First-principles data

TASK gives near-interfacial V_O in an amorphous Al2O3/In3GaZn2O8 bilayer, both layers amorphous (5.4 Å from interface 1 in a-In3GaZn2O8, coordinated by 3 In and 1 Zn) (remark: one site in one model; a metastable level in HSE06; the glass itself may hold the carrier; a nearby site is lower; a lower state of another sort isn't counted; a charge may be bound only by the small cell; a lower structure may be missing; the same calculation in HSE06 missed its lab check) a transition level above valence band of amorphous In3GaZn2O8 (+2/+1) of 2.03 eV.
r2SCAN+rVV10 predicts that the reaction Ru(dmpd)2 → C14H21Ru* + H* (by C-H scission; Ru(dmpd)2 = bis(2,4-dimethylpentadienyl)ruthenium) at a full inhibitor layer of aniline (bound by aniline → C6H6N* + ½ H2; 1.9 per nm²), less one molecule per cell, on bare Ru(0001) (1.57 nm² cell) has a Bader charge of the reacting Ru atom at the transition state of 0.10 e, a Bader charge of the reacting C atom at the transition state of -0.31 e and a Bader charge of the reacting H atom at the transition state of -0.06 e.
LAK on r2SCAN geometries gives an O atom (bonded to 2 In, 1 Ga and 1 Zn; 3.12 Å from the defect) at an O vacancy holding one H (charge -1; as H on metal; the missing O was bonded to 1 In, 1 Ga and 1 Zn; nearest metals In at 1.7 Å, Ga at 1.8 Å, Zn at 2.1 Å, Zn at 2.8 Å and Ga at 3.1 Å) in amorphous InGaZnO4 (cooled at 3 K/ps) (remark: such values missed their lab check; a learned potential made the glass; metals trap two of the electrons, and in HSE06 such forms are almost never as stable as charge +1) a quadrupole coupling C_Q of ¹⁷O of -2.12 MHz.
harmonic transition-state theory on RPBE//rev-vdW-DF2 gives the reaction Me-amd* → CH3NC(CH3)NCH2* + H* on Al-terminated RuAl(100) (Me-amd: N,N'-dimethylacetamidinate) a log10 of the forward rate constant in s⁻¹ (200 °C) of -4.6, a log10 of the forward rate constant in s⁻¹ (300 °C) of -1.6, a log10 of the forward rate constant in s⁻¹ (400 °C) of 0.5 and a log10 of the backward rate constant in s⁻¹ (300 °C, per site at unit coverages) of 2.0.
r2SCAN on HSE06 geometries gives nitrogen replacing oxygen in monoclinic ZrO2 (charge +2, spin 1/2, on the O site with 3 Zr at a mean 2.09 Å, about C1 symmetry, nucleus: O with 1 N at 1.38 Å and 3 Zr at 2.29 to 2.30 Å, 1.38 Å from the atom with the most spin) (remark: in a test radical the isotropic part was over 25% off the all-electron value) an isotropic ¹⁷O hyperfine coupling a of -24.3 MHz and an axial ¹⁷O hyperfine coupling b (A∥ = a + 2b) of -22.7 MHz.
r2SCAN-D4//ωB97X-D3(BJ) predicts that the gas-phase dissociative ionization e⁻ + AsHMe2 → AsMe2⁺ + H + 2 e⁻ (remark: not checked against measurements) has a thermochemical threshold energy at 0 K of 10.92 eV.
transition-state theory on rev-vdW-DF2//r2SCAN+rVV10 predicts that the reaction N-H* + Ru(acac)3 → N-Ru(acac)2* + Hacac (Ru(acac)3 = tris(acetylacetonato)ruthenium) on AlN(0001) with 0.75 ML NH2 + 0.25 ML NH3 on the surface Al atoms (cell footprint 1.00 nm², gas pressure set to 10 Pa) (remark: this method missed its lab check on sticking probabilities; a higher saddle may lie on the way; crowded by its periodic images; the polar slab has an unscreened field) has a Arrhenius activation energy of the reaction from the adsorbed state (250 °C) of 1.24 eV, a log10 of the rate constant of the reaction from the adsorbed state in s⁻¹ (250 °C) of -0.1, a log10 of the reverse rate constant in s⁻¹ (250 °C) of 10.7 and a log10 of the reaction probability per collision (250 °C) of -14.2.
r2SCAN+rVV10 + SOC gives In-for-B substitution in a suspended h-BN monolayer (remark: the electrons may not be bound; the conduction band edge is a weakly bound state; such values missed their lab check) a transition level below conduction band (-1/-2) of -0.44 eV.
RPBE-D3//r2SCAN+rVV10 gives SiH4 on clean monoclinic WO3(001) (coverage 0.92 per nm², reacted: split into SiH3 (on O) and H (on O), 1 Si-H bond opened) (remark: not checked against measurements; electrons probably enter the slab's conduction band, so it's sensitive to the cell and method; other products may be lower) a reactive adsorption energy from the gas (negative if exothermic) of -1.29 eV.
HSE predicts that N on O's site in beta-Ga2O3 (C2/m) (charge 0, spin 1/2, on the O site with 3 Ga at a mean 1.87 Å, about Cs symmetry, nucleus: N with 3 Ga at 1.88 to 1.96 Å, part of the defect and with the most spin) has a principal ¹⁴N hyperfine value (smallest in size) of -7.65 MHz, a principal ¹⁴N hyperfine value (middle in size) of -7.74 MHz, a principal ¹⁴N hyperfine value (largest in size) of 116 MHz and a core-polarization part of the isotropic ¹⁴N hyperfine coupling of -41.9 MHz.
optB88-vdW//r2SCAN+rVV10 predicts that H2 adsorbed on a full inhibitor layer of ethanol (bound by EtOH + OH* → C2H5O* + H2O; 4.1 per nm²) on amorphous TiO2 with 4.1 OH/nm² (1.46 nm² supercell) (remark: r2SCAN+rVV10 missed its lab check on layers' densities and losses; one patch of a glass that a learned potential made) has a molecular adsorption energy (negative if bound) of -0.11 eV.
rev-vdW-DF2 predicts that scission of surface-bound CHCHCHCHCH into surface-bound CHCHCH and C2H2 on the Ni/Si termination of NiSi(111) (remark: not checked against measurements) has a reaction energy (each species adsorbed separately) of -0.59 eV.
transition-state theory on r2SCAN+rVV10 gives tetrakis(dimethylamido)hafnium adsorbed on a full inhibitor layer of butyl(dimethylamino)dimethylsilane (bound by SiMe2(nBu)(NMe2) → SiC8H20N* + ½ H2; 1.3 per nm²) on bare (111) face of copper (1.48 nm² supercell) (remark: not checked against measurements; with estimated vibrations) a Arrhenius activation energy of molecular desorption (250 °C) of 0.77 eV, a log10 of the prefactor of molecular desorption in s⁻¹ (250 °C) of 19.1, a log10 of the rate constant of molecular desorption in s⁻¹ (150 °C) of 9.9, a log10 of the rate constant of molecular desorption in s⁻¹ (250 °C) of 11.7 and a log10 of the rate constant of molecular desorption in s⁻¹ (350 °C) of 12.8.
r2SCAN ΔSCF predicts that a defect pair of an oxygen vacancy defect and zinc replacing aluminum in sapphire (Al2O3) (charge -1, atom: Zn with 4 O at 2.03 to 2.35 Å and 2 Al at 2.58 to 2.61 Å, part of the defect) (remark: such values missed their lab check, which had only other elements) has a core-level Zn 2p binding-energy shift (relative to Zn on Al's site at charge -1) of 0.34 eV, an initial-state part of the Zn 2p shift (relative to Zn on Al's site at charge -1) of 1.18 eV and a final-state (screening) part of the Zn 2p shift (relative to Zn on Al's site at charge -1) of -0.84 eV.
PBE0-D3(BJ)//ωB97X-D3(BJ) gives the gas-phase dissociation nBuSH → CH2CH2SH + C2H5 (parent molecule: 1-butanethiol) (remark: not checked against measurements) a bond dissociation energy at 0 K of 3.55 eV.
r2SCAN+rVV10 predicts that the reaction Al* + 3 F* + 3 SiI4(g) → AlI3(g) + 3 SiFI3(g) at the added Al atom (originally bonded to 5 F) on α-AlF3 (01-12) surface with one additional AlF3 unit on it (1.92 nm² surface cell) (remark: this method missed its lab check on which materials etch) has an overall reaction energy per atom removed of 2.75 eV.
rev-vdW-DF2 predicts that Ir(CH2CHCH2)2(ads) → Ir(CH2CHCH2)(ads) + CH2CHCH2(ads) on Ir(111) (remark: this method missed its lab check; the saddle is mainly another motion than the bond's breaking) has an activation barrier from the adsorbed reactant of 0.59 eV.
r²SCAN predicts that an O atom (bonded to 3 In and 1 Zn; 3.89 Å from the defect) at interstitial H (charge +1; as a hydroxyl; nearest metals Zn at 2.5 Å, In at 2.6 Å, Ga at 2.7 Å, In at 2.8 Å and Zn at 2.9 Å) in amorphous In-Ga-Zn oxide (In:Ga:Zn = 1:1:4) (remark: not checked against measurements; a learned potential made the glass; without the cell's charged background, about 0.2 eV higher per unit of positive charge; with the core hole its sign may differ) has an initial-state O 1s binding-energy shift (relative to its element's mean in the defect-free film) of 0.06 eV and an initial-state O 1s binding-energy shift (relative to the same atom without the defect) of 0.05 eV.
ωB97M-V//ωB97X-D3(BJ) predicts that the gas-phase electron-impact dissociative ionization PH2F + e⁻ → F⁺ + PH2 + 2e⁻ (remark: not checked against measurements) has a thermochemical threshold energy at 0 K of 22.22 eV.
ωB97M-V/SMD//B3LYP-D4 with 12 explicit outer waters gives the conversion of [Mn(H2O)6]²⁺ to dissolved [Mn(C6H4O2)(H2O)4] in water with uptake of one C6H4O2²⁻ and loss of 2 H2O (ligand, in any protonation state: catecholate) (remark: this method missed its lab check; the method's mean absolute error on like measurements is 1.8 log units) a log10 of the binding constant at 25 °C of 11.9 and a standard Gibbs energy of reaction at 25 °C of -68.1 kJ/mol.
r2SCAN+rVV10 predicts that HCOOH adsorbed on the amorphous SiO2 surface carrying 4.1 OH per square nanometre (intact molecule, surface coverage 0.69 nm^-2) (remark: one small patch, and a learned potential made the glass; the surface is metastable, as it has a lower form) has a deformation energy of the surface of 0.13 eV, a deformation energy of the adsorbate of 0.05 eV, an interaction energy of the deformed adsorbate and surface of -1.10 eV, a nonlocal dispersion term of the adsorption energy of -0.19 eV, a zero-point energy change on adsorption of 0.05 eV and a highest harmonic wavenumber of the adsorbate of 3273 cm-1.
rev-vdW-DF2 gives the reaction CH2CH* → CH2* + CH* on Al/Ni-terminated NiAl(110) (remark: this method missed its lab check) an activation barrier from the adsorbed reactant of 1.15 eV.
PBE0-D3(BJ)//ωB97X-D3(BJ) gives the gas-phase DEA reaction H2S2 + e⁻ → HSS + H⁻ (parent molecule: disulfane) (remark: not checked against measurements) a thermochemical threshold energy at 0 K of 2.38 eV.
HSE06+rVV10 on r2SCAN+rVV10 geometries predicts that Ir adatom on free-standing single-layer 1T-PtSe2 with a V_Pt monovacancy (remark: the same calculation in r2SCAN+rVV10 missed its lab check; a much deeper state that heals the lattice may be missing; a lower state that displaces an atom of the sheet isn't counted) has a binding energy (at its deepest site, against the free atom, positive if bound) of 7.75 eV and an energy relative to an adatom on the pristine sheet (at its deepest site) of -4.36 eV.
scalar-relativistic Hartree-Fock predicts that a two-atom system of uncharged P and Se in free space (zero of energy at infinitely separated atoms, lowest electronic state obtained) (remark: not checked against measurements) has an interaction energy (1.1 Å apart) of 62.11 eV, an interaction energy (1.2 Å apart) of 40.49 eV, an interaction energy (1.3 Å apart) of 25.39 eV, an interaction energy (1.4 Å apart) of 15.11 eV, an interaction energy (1.5 Å apart) of 8.298 eV and an interaction energy (1.6 Å apart) of 3.943 eV.
scalar-relativistic CCSD(T) gives a two-atom system of uncharged P and Zr in free space (lowest-energy spin-unrestricted solution found) (remark: unlike r2SCAN's) a net number of unpaired spins (1 Å apart) of 1, a net number of unpaired spins (1.3 Å apart) of 1, a net number of unpaired spins (1.4 Å apart) of 1 and a net number of unpaired spins (1.5 Å apart) of 1.
rev-vdW-DF2 predicts that the reaction H2* + O* → OH* + H* on Mo/N-terminated β-Mo2N(001) (remark: not checked against measurements) has a reaction energy (each species adsorbed separately) of -0.01 eV.
scalar-relativistic MP2 gives a two-atom system of uncharged V and Zr in free space (lowest-lying state found, classical elastic scattering, repulsive part of the interaction, vs. relative kinetic energy) (remark: not checked against measurements; less sure, as one determinant describes the pair poorly; far from CCSD(T), as second order isn't enough) a momentum-transfer cross section (at 100 eV) of 3.67 Å², a momentum-transfer cross section (at 300 eV) of 2.38 Å², a momentum-transfer cross section (at 1000 eV) of 1.32 Å² and a momentum-transfer cross section (at 3000 eV) of 0.660 Å².
r²SCAN predicts that S on the Al site at the Σ11 (113)[1-10] symmetric tilt grain boundary in L1_2 Al3Sc (replacing Al at the grain-boundary plane, solute density 1/1.11 nm⁻²) (remark: not checked against measurements) has a segregation energy from a substitutional site in bulk Al3Sc (negative if bound) of -0.56 eV.
GGA-PBEsol predicts that Sr-site-substituted SrTiO3 in the perovskite structure (1 Ba per 4 f.u.) (film with 0% biaxial strain in the (001) plane, Pm symmetry) (remark: not checked against measurements; for one orientation of the dopants) has a lowest zone-center optical phonon (20-atom cell, no LO-TO splitting) of 34 cm-1 and a highest zone-center optical phonon (20-atom cell, no LO-TO splitting) of 814 cm-1.
r²SCAN predicts that Ti on Si's site in HfSiO4 (I41/amd) (remark: the spin is unsure) has a unpaired electrons (charge 0) of 0.0, a unpaired electrons (charge -1) of 1, a unpaired electrons (charge -2) of 2, a local moment on the Ti atom (charge -1, in its PAW sphere) of 0.79 μB and a local moment on the Ti atom (charge -2, in its PAW sphere) of 1.33 μB.
rev-vdW-DF2//r2SCAN+rVV10 predicts that adsorbed H2O2 on the clean p(2×2)-reconstructed Si0.5Ge0.5(100) surface with buckled dimers (coverage 0.82 per nm², reacted: split into OH (on Ge and Si) and OH (on Si), 1 O-O bond opened) (remark: the same calculation in r2SCAN+rVV10 missed its lab check; one random arrangement of the alloy; other products may be lower) has a reactive adsorption energy from the gas (negative if exothermic) of -5.75 eV.